First-principles data

crystal  symmetry  functional  calculated band-gap energy [eV]
ordered Zr2Sn0.5Ge0.5  Imma  HISS  0.00